DFT results

reaction CpH* → (Cp)* + H* on Ni-terminated δ-Ni2Si(100) (axes b < a < c) precovered with 15.3 Si per nm², simulation cell of 1.05 nm² in the surface plane / harmonic transition-state theory on RPBE//rev-vdW-DF2 (remark: the surface itself rearranges) / log10 of the backward rate constant in s⁻¹ (300 °C, per site at unit coverages) 7.8
reaction Ir(CH2CHCHCH2)(Cp)* + O* → Ir(cyclo[CCHCHCHCH])(CH2CHCHCH2)* + OH* on Ir(111) / harmonic transition-state theory on r²SCAN+rVV10//rev-vdW-DF2 (remark: the same calculation in rev-vdW-DF2 missed its lab check on barriers; an adsorbate's ring lies on the surface, and has nearly left its metal; a lower path, on which other bonds change too, may exist) / log10 of the backward rate constant in s⁻¹ (300 °C, per site at unit coverages) -21.6
Ru(chd)(CO)3* → Ru(cyclo[CH2CHCHCHCHCH])(CO)3* + H* on Ru(10-15) with 5.9 CO nm⁻² preadsorbed, 1.69 nm² cell, chd: 1,3-cyclohexadiene / harmonic transition-state theory on rev-vdW-DF2 (remark: this method missed its lab check on clean surfaces' barriers; an adsorbate's ring lies on the surface, and has nearly left its metal; an adsorbed state may be short-lived; the barrier may be far too high, as the path may not begin at the reactant's lowest pose) / log10 of the backward rate constant in s⁻¹ (300 °C, per site at unit coverages) -9.0
Si2H6* → SiH3SiH2* + H* on I-precovered, Si-terminated tetragonal MoSi2(112) (5.6 I/nm²), simulation cell of 1.24 nm² in the surface plane / harmonic transition-state theory on RPBE//rev-vdW-DF2 (remark: the surface itself rearranges; the layer rearranges into a higher form than its reference, and a lower one may exist; the barrier may be far too high, as the path may not begin at the reactant's lowest pose; the search may have missed a lower arrangement of the layer) / log10 of the backward rate constant in s⁻¹ (300 °C, per site at unit coverages) 4.6